First-principles data

[PET-OMAD-S (machine-learned potential)] SbIn2P3 (P-6m2): minimum optical phonon frequency ω_min at the Γ point (imaginary modes negative) = 58.45 1/cm
[SevenNet-l3i5 (machine-learned potential)] orthorhombic PZT 50/50 (Pmm2): atomic volume = 14.1 Å³ per atom
[GW (G₀W₀@PBE)] galena (lead sulfide) (Fm-3m): calculated VBM–CBM gap = 0.79 eV; vs experiment: band gap = 0.41 eV (bulk)
[rev-vdW-DF2] monoclinic ZrSiP2I2 (Pm), at p = 0.5 GPa: atomic volume = 27.6 Å³ per atom
[LDA] thiospinel CuTi2S4 (Fd-3m), +1% (001) biaxial strain (remark: doubtful): density of states within about 0.4 eV of the Fermi energy = 0.449 states/eV per atom
[PBEsol] tetragonal MnFeNi (I4mm) (remark: not the ground state): magnetic moment = 1.25 μB/atom
[LDA] HfZrSe10, sheet, +0.5% biaxial strain in its plane: ΔE vs. the undeformed cell = 0.447 meV per atom, mean in-plane 2D stress (positive = tensile) = 0.450 N/m
[rev-vdW-DF2] monoclinic Ta2N2PF (Pc): density of states within about 0.4 eV of the Fermi energy = 0.292 states/eV per atom
[PBEsol] cubic titanium disilicide (Fm-3m): minimum optical phonon frequency ω_min at the Γ point (imaginary modes negative) = 187.9 1/cm
[PBE] Be3ZnO4 (Amm2), +1.5% uniaxial strain along [010]: calculated VBM–CBM gap = 3.50 eV
[PBE] TiAl2 (Cmmm), -3.6% biaxial strain in the (001) plane (remark: without LO-TO splitting): highest-frequency Γ mode without LO–TO splitting = 376 1/cm
[MACE-MPA-0+D3(BJ) (machine-learned potential)] CuBiAsCl (R3m), at 3 GPa: atomic volume = 24.1 Å³ per atom
[PET-OMat-S+D3(BJ) (machine-learned potential)] kesterite copper zinc germanium selenide: Voigt–Reuss–Hill shear modulus = 27.19 GPa, Young's modulus (Voigt–Reuss–Hill average) = 71.77 GPa, elastic stiffness c11 = 88.51 GPa, elastic stiffness c12 = 56.07 GPa, elastic stiffness c13 = 55.49 GPa, elastic stiffness c33 = 86.76 GPa
[PET-OMat-S+D3(BJ) (machine-learned potential)] hexagonal HfSiC2 (P6_3mc): formation energy per atom = -0.07 eV/atom
[revTPSS] hexagonal GaNbC2 (P6_3mc), at the lattice parameters of GaVC2: calculated VBM–CBM gap = 0.17 eV
[r²SCAN+rVV10] orthorhombic HfZrN (Cmmm), -0.8% (100) biaxial strain (remark: doubtful: it includes the strain energy of another functional's geometry): ΔE vs. the undeformed cell = 7.189 meV per atom
[HSE06@PBE] layered hexagonal aluminum nitride, -1.5% (10-10) biaxial strain: calculated VBM–CBM gap = 4.70 eV; vs experiment: unstrained AlN (2H, P63mc): band gap = 6.05 eV (direct)
[rVV10] monoclinic In4S3Te3 (C2/m), -2% (100) biaxial strain: atomic volume = 28.2 Å³ per atom
[LDA] trigonal InBP2 (P3m1): atomic volume = 17.4 Å³ per atom
[GW (G₀W₀@PBE)] tetragonal Rb2Mg2SbBi (P4mm): calculated direct band gap = 1.013 eV
[PBE] HfSnSeS3, isolated sheet, uniaxial strain of +1.6% in the sheet plane, transverse to the shortest primitive vector, no Poisson relaxation: conduction band minimum below the vacuum level = 6.21 eV
[r²SCAN+D3(BJ)-ATM] Al3P2As (Imm2): minimum optical phonon frequency ω_min at the Γ point (imaginary modes negative) = 118.5 1/cm, average high-frequency dielectric constant = 7.601, long-wavelength index of refraction (isotropic average) = 2.757
[LDA] orthorhombic TaCoAl2 (Fmmm): magnetic moment = 0.00 μB/atom
[PBE] bixbyite yttrium oxide, -1.5% (001) biaxial strain, out-of-plane dimension fixed: mean distance to the closest neighbouring atom = 2.236 Å, min. O–1NN distance = 2.231 Å, longest O–X distance (X = first-shell neighbor) = 2.333 Å
[PBE] ScCu2InO4 (P-3m1): elastic stiffness c33 = 324.3 GPa, elastic stiffness c44 = 18.54 GPa, Hill-averaged Poisson ratio = 0.358, longitudinal wave velocity of the polycrystalline aggregate = 5.835 km s⁻¹, transverse wave speed c_T in a polycrystalline solid = 2.744 km s⁻¹, Debye temperature (elastic) = 383.6 K
[PBEsol] rhombohedral AuAg2PdIn (R3m), -1.2% (0001) biaxial strain: atomic volume = 17.1 Å³ per atom
[PBEsol] orthorhombic Cs2Pb2Cl5Br (Cmmm), sheared by +3% between the [010] and [100] axes: ΔE vs. the undeformed cell = 0.312 meV per atom, shear stress τ = 0.095 GPa
[LDA (VWN)] cubic NbCo2 (Fd-3m): density of states within about 0.2 eV of the Fermi energy = 1.560 states/eV per atom
[MACE-MPA-0 (machine-learned potential)] rhombohedral Ga5NP2As2 (R3m): elastic stiffness c44 = 32.45 GPa, Hill-averaged Poisson ratio = 0.325, empirically predicted hardness H_V = 4.479 GPa, longitudinal wave velocity of the polycrystalline aggregate = 4.909 km s⁻¹, transverse wave speed c_T in a polycrystalline solid = 2.498 km s⁻¹, Debye temperature (elastic) = 306.7 K
[SCAN] hexagonal TaNi6Ge3Si3 (P-6m2) (remark: doubtful: the average over energy may be far from the value at the Fermi level itself, and can even change the other way): density of states within about 0.4 eV of the Fermi energy = 0.510 states/eV per atom
[rev-vdW-DF2] beta-tin selenide: lattice constant a = 4.264 Å, lattice parameter b = 11.76 Å, c-axis lattice parameter = 4.273 Å, mass density = 6.129 g/cm3, mean distance to the closest neighbouring atom = 2.741 Å, min. Sn–1NN distance = 2.741 Å; vs experiment: SnSe (Pnma): density = 6.18 g/cm³ (theoretical (fully dense) density)
[r2SCAN] trigonal Cd4SSe2Te (P3m1): minimum optical phonon frequency ω_min at the Γ point (imaginary modes negative) = 24.34 1/cm